First-principles data

SrLa₂(10-11) surface (P-3m1), 12.4 Å thin film; DFT-PBEsol; work function φ 2.77 eV
AgAl₃AsPTe₂ (I2₁2₁2₁); PET-OMat-S (machine-learned potential); Hill shear modulus 14.22 GPa; polycrystalline Young's modulus (Hill) 39.25 GPa; highest Γ-point phonon frequency of the simulation cell 392.8 cm⁻¹; energy of mixing ΔE_mix (reference states: AgAl₃As₂Te₂ and AgAl₃P₂Te₂, both in space group P-4m2) 0.338 meV atom⁻¹; ν_VRH 0.380; longitudinal wave velocity of the polycrystalline aggregate 4.126 km s⁻¹
SnAu2InBi (P3m1); r2SCAN+D3(BJ)-ATM; DOS within ~0.4 eV of EF 0.384 states/eV per atom
Ti₂Ru₅Al₃(110) surface (P2/m), 5.5 Å thin film; HISS; computed bandgap energy 0.00 eV
Ca₂SnO₄ (Imma), indium at the tin position (In_{Sn}), on 1 of 4 sublattice sites; DFT-r2SCAN (remark: doubtful: the moment doesn't fit the electron count, so bands are partly filled on this k-mesh); net spin magnetization integrated over the cell 0.889 Bohr magnetons; largest local spin magnetic moment μ_spin 0.154 Bohr magnetons
ZrMo₂VS₈ (Imm2), indium at the molybdenum position (In_{Mo}), on 1 of 4 sublattice sites; DFT-PBEsol; DOS within ~0.4 eV of EF 0.661 states/eV per atom; net spin magnetization integrated over the cell 0.000 Bohr magnetons; largest local spin magnetic moment μ_spin 0.000 Bohr magnetons
WPtAu(100) surface (P4/nmm), 6.9 Å thin film; r2SCAN+SOC; computed bandgap energy 0.00 eV
Ba₂TbSbO₆(110) surface (Fm-3m), 8.9 Å thin film; DFT-PBEsol (remark: doubtful: the run may have ended in a false, metastable or unconverged electronic or spin state); largest local spin magnetic moment μ_spin 5.905 Bohr magnetons
MgAg₃Ga₃ (R-3); BEEF-vdW; DOS within ~0.4 eV of EF 0.243 states/eV per atom
BaCdOPo (P6₃mc); MS0 (remark: doubtful: it includes the strain energy of another functional's geometry); ΔHf -1.53 eV/atom
InTaO₄(100) surface (Cmmm), 16.9 Å thin film; DFT-PBEsol; specific surface energy 2.18 J/m^2
CuAuSn(110) surface (F-43m), 6.4 Å thin film; DFT-PBEsol (remark: doubtful); DOS within ~0.2 eV of EF 0.388 states/eV per atom
In₂Al₃O₈ (C2/m); rMS-RPBEl; DOS within ~0.4 eV of EF 0.538 states/eV per atom
Be₂HgZn₃S₆(100) surface (C2), 5.6 Å thin film; DFT-PBEsol; computed smallest direct gap 2.117 eV
Ga6PAs4Sb (Pm), neutral Ga vacancy (next to 2 As, 1 P and 1 Sb), 24-atom cell, from the pure elements; AM05 (remark: doubtful: it includes the strain energy of another functional's geometry); E_form 2.45 eV
MnCo₄Al₅(110) surface (P4/mmm), 8.0 Å thin film; vdW-DF-C09 (remark: doubtful: it includes the strain energy of another functional's geometry); specific surface energy 2.62 J/m^2
Mg₂Rh(10-10) surface (P-62m), 19.4 Å thin film; DFT-PBEsol; work function φ 3.82 eV
ScHfPt₄In₂ (P-6m2), tungsten at the hafnium position (W_{Hf}), on 1 of 4 sublattice sites; r2SCAN-L (remark: doubtful: it includes the strain energy of another functional's geometry); substitution energy E_sub 3.50 eV
BaAuO₂ (R-3m); SevenNet-0 (machine-learned potential) (remark: doubtful: it relaxed to a cell whose proportions differ from the given one's by over 8%; without LO-TO splitting); ω_max(Γ) 525 cm⁻¹
Pb3SnS4 (R-3m), neutral Sn-on-Pb antisite (site 1 of 2), 32-atom cell; DFT-r2SCAN; mean radial displacement of the defect's first coordination shell (positive outward) -0.052 Å; largest displacement of a host atom 0.198 Å
CaTaN₂(11-20) surface (R-3m), 9.4 Å thin film; DFT-HSE06; DOS within ~0.2 eV of EF 0.147 states/eV per atom
Zr6AlO (R-3), (11-20) surface, 12.5 Å film; HISS; computed bandgap energy 0.00 eV
Cd₂HgS₃ (Cm), copper at the cadmium position (Cu_{Cd}) (site 4 of 4), on 1 of 12 sublattice sites; PBEsol+D3 (remark: doubtful); net spin magnetization integrated over the cell 0.245 Bohr magnetons; largest local spin magnetic moment μ_spin 0.078 Bohr magnetons
Pt₇Pd₂ (P-31m); EAM (force field) (remark: without LO-TO splitting); ω_max(Γ) 185 cm⁻¹